DFT results

Mn3As (space group Cmcm), transition: Néel | PBE linear response | Weiss constant θ from linear-response J_ij -1933 K
CsMnHfAsS2 (space group Cmcm), transition: Néel | r²SCAN linear response | Weiss constant θ from linear-response J_ij -625 K | width of the magnon spectrum calculated by linear response 82 meV | linear-response magnon speed 47.8 km s⁻¹
Rb2NiPdF6 (space group P4/mmm), transition: Néel | r²SCAN linear response | Weiss constant θ from linear-response J_ij -668 K | width of the magnon spectrum calculated by linear response 266 meV | linear-response magnon speed 75.3 km s⁻¹
CsVBr3 (space group P63/mmc, No. 194), transition: Néel | r²SCAN linear response | Weiss constant θ from linear-response J_ij -324 K
RbFeTe2 (space group C2/c, No. 15) | r²SCAN linear response | Weiss constant θ from linear-response J_ij -1623 K
LiNi3FeO5 (space group Cm, No. 8), transition: Néel | PBE+U linear response | Weiss constant θ from linear-response J_ij -302 K | width of the magnon spectrum calculated by linear response 117 meV | linear-response magnon speed 22.3 km s⁻¹
CsCoO2 (space group C2/c, No. 15), transition: Néel | PBE+U linear response | Weiss constant θ from linear-response J_ij -1067 K | width of the magnon spectrum calculated by linear response 165 meV | linear-response magnon speed 55.4 km s⁻¹
KFeSe2 (space group C2/c, No. 15), transition: Néel | r²SCAN linear response | Weiss constant θ from linear-response J_ij -1973 K | width of the magnon spectrum calculated by linear response 209 meV | linear-response magnon speed 90.0 km s⁻¹